Calculated properties

Calculations on AgPd2Ge4 (R-3m, rhombohedral) with DFT (r2SCAN) yield a CIELAB lightness of 84, a colour parameter a* of 0.00, a b* value of -1 and a C*ab of 1.